low quartz (SiO2), Zr at the Si position adjacent to Zr at the Si position, charge +1, spin 1/2, about C1 symmetry, nucleus: Zr with 4 O at 1.91 to 2.10 Å, part of the defect, 2.1 Å from the atom with the most spin; r2SCAN on HSE06 geometries (remark: the sign means little, as η is near 1); quadrupole coupling eQVzz/h of ⁹¹Zr -25.1 MHz
non-crystalline Nb2O5, reaction Nb-O + H2 → Nb-H + H-O of one molecule with one Nb-O bond, one bond chosen as representative, 2 Å long, coordination 6 O at the attacked Nb and 2 Nb at the leaving O, angle at that O 163°; transition-state theory on r2SCAN+rVV10 (remark: not checked against measurements; a learned potential made the glass; may be several orders of magnitude too high; the search is unsure in glasses with a metal; reducing the cations instead may be far more favourable; rough, as the saddle's unstable mode wasn't resolved; the attacked bond doesn't fully break; a higher saddle may lie on the way; no tunnelling or back reaction); log10 of the rate constant in s⁻¹ (once the molecule is beside the bond, 25 °C) -9.6; log10 of the rate per bond in s⁻¹ (in equilibrium with the gas at 1 bar, 25 °C) -24.6
rearranged form of bare β-Si3N4(0001), one impact of a neutral 25 eV Cl atom, incident along the normal, on a line that passes 1.78 Å from N 0.8 Å below the top and 0.46 Å from Si 1.9 Å below the top, slab at 0 K, depths below the host's highest atom, negative above it; r2SCAN molecular dynamics (remark: one trajectory, not a mean); kinetic energy of the projectile (at 0.8 fs) 25.37 eV; kinetic energy of the projectile (at 6.1 fs) 25.62 eV; kinetic energy of the projectile (at 11.4 fs) 25.70 eV; kinetic energy of the projectile (at 16.8 fs) 23.94 eV; kinetic energy of the projectile (at 22.8 fs) 13.56 eV; kinetic energy of the projectile (at 25 fs) 6.66 eV
Al (space group Fm-3m), random substitution of aluminum by iridium, c = 12.0/100 per lattice site; r2SCAN on PBEsol geometries; density of states at the Fermi level 0.33 states/(eV atom)
In3AlAs4 (space group P-43m), Sr on In's site, an ordered alloy; r2SCAN+rVV10; Bader charge of the Sr atom (defect charge -1) 1.41 e
HF-mediated Ge–O bond scission in the GeO2 model cluster Ge(OH)3-OGe(OH)3 in water, 2 additional explicit water molecules, 1 M etchant, associative mechanism; ωB97M-V/SMD//B3LYP-D4 (remark: this method missed its lab check); electronic energy of the reactant complex relative to the separated reactants -53.9 kJ/mol; electronic energy of the first transition state relative to the separated reactants (Ge-F forms and H transfer) -31.8 kJ/mol; electronic energy of the first intermediate relative to the separated reactants (adduct) -54.1 kJ/mol; electronic energy of the second transition state relative to the separated reactants (H transfer) -48.7 kJ/mol; electronic energy of the second intermediate relative to the separated reactants (adduct) -60.1 kJ/mol; electronic energy of the product complex relative to the separated reactants -57.5 kJ/mol
SiH4/Si-terminated Mo3Si(110) with an Cl precoverage of 8.9 nm⁻², supercell area of 1.35 nm²; RPBE//rev-vdW-DF2 (remark: the same calculation in rev-vdW-DF2 missed its lab check on clean surfaces); adsorption energy (negative if bound) 0.04 eV
the reaction SiH(CH3)3* → SiH(CH3)2* + CH3* on Ru(0001) precovered with 9.8 O per nm², 1.02 nm² cell; RPBE//rev-vdW-DF2 (remark: the barrier may be too high, as the path starts above the reactants' lowest state; the layer rearranges into a higher form than its reference, and a lower one may exist; DFT didn't follow the whole path); activation barrier from the adsorbed reactant 2.06 eV
Mg substituting for Hf in a stack of amorphous HfO2 sandwiched between TiN(001) electrodes, 2.4 Å from the outermost electrode layer at interface 1, site with 1 N + 5 O nearest neighbours, areal density 8.6×10¹³ cm⁻²; LAK (remark: one site in one model); number of Bader electrons that the electrode gains from the defect -0.93; Bader charge of the Mg atom 1.76 e
Au (space group Fm-3m), Sc_Au at the 1/2⟨110⟩ edge dislocation, 1/2⟨110⟩(111) slip system, dislocation line along ⟨112⟩, one defect every 10.0 Å along the dislocation; DFT-PBEsol (remark: the same calculation in r2SCAN missed its lab check in other metals); binding energy to the dislocation (positive if they attract) 0.07 eV
HNMe2 adsorbed on fluorinated monoclinic ZrO2(001), with 7.5 bridging F per nm², molecular adsorption, coverage 0.93 nm⁻²; r2SCAN+rVV10; shortest bond from adsorbate N to surface Zr 2.39 Å; shortest hydrogen bond (N-H···O, from the adsorbate's H to the acceptor) 2.17 Å; largest change in C-N bond length on adsorption 0.024 Å; largest change in C-H bond length on adsorption -0.015 Å; largest change in N-H bond length on adsorption 0.011 Å
amorphous In-Ga-Zn-O (In:Ga:Zn = 2:1:2), O atom (neighbours Zn at 2.04 Å (which has 5 O), Zn at 2.04 Å (5 O), In at 2.11 Å (5 O), In at 2.13 Å (6 O)), quenched, defect-free, sample ID 5; HSE06 ΔSCF on r2SCAN geometries (remark: not checked against measurements; a learned potential made the glass); core-level O 1s binding-energy shift (relative to its element's mean in the defect-free film) -0.10 eV
a free-standing (100) film of 6 cation layers cut from antipolar orthorhombic (Pbca) HfO2, indexed on a 10.0 × 5.2 × 5.0 Å cell, with 1 × (3 O replaced by 2 N) on each face per 26 Å² cell; r2SCAN on r2SCAN+rVV10 geometries (remark: not checked against measurements; the bare film is only metastable); energy change from the bare film (per 3 O replaced by 2 N, taking up NH3 and giving off H2O, negative if favorable) 5.070 eV
amorphous Al2O3 surface with OH at an areal density of 7.2 nm⁻², surface Al atom (bonded to 4 O; 3.0 Å below the adsorbate-free surface's top heavy atom) beside reacted Zr(NEtMe)4 (turned into C12H33N4Zr (with H from the slab, on O)), at a coverage of 0.45/nm²; PBEsol ΔSCF on r2SCAN+rVV10 geometries (remark: its lab check passed, but had no case like this; one small patch, and a learned potential made the glass; the surface is metastable, as it has a lower form; its calibration, in a metal, may not carry over; other products may be lower); core-level Al 2p3/2 binding energy (from the vacuum level of the adsorbate-free surface, calibrated to one measured line) 79.07 eV
non-crystalline Si4O5N2, reaction Si-O + H2 → Si-H + H-O of one molecule with one Si-O bond, one 1.65 Å bond screened for low saddle-point and product energies, nearest neighbours 2 O plus 2 N for the attacked Si and 2 Si for the leaving O, whose bond angle is 91°; r2SCAN on r2SCAN+rVV10 geometries (remark: barely checked against measurements; a learned potential made the glass; other bonds change too; probably about 0.2 eV too low, to judge by coupled cluster on molecules); transition-state energy (relative to the free gas and the empty glass) 1.45 eV; activation barrier (from the molecule's lowest state beside the bond) 0.81 eV
pre-reactive complex for the silylation reaction IrCl3 + SiHCl3 → Ir(SiCl3)Cl2 + HCl in the gas phase, triplet electronic state; ωB97X-D3(BJ); Ir-Cl distance (bond that the reaction breaks) 2.20 Å; Ir-Cl Mayer bond order (bond that the reaction breaks) 1.09; H-Si distance (bond that the reaction breaks) 1.96 Å; H-Si Mayer bond order (bond that the reaction breaks) 0.28; Ir-Si distance (bond that the reaction forms) 2.39 Å; Ir-Si Mayer bond order (bond that the reaction forms) 0.73